DFT results

BaSrAuO2I [No. 12]
functional: HSE06
remark: doubtful: it includes the strain energy of another functional's geometry
enthalpy of mixing ΔH_mix from the R-3m end members Ba2AuO2I and Sr2AuO2I: 5.665 meV/atom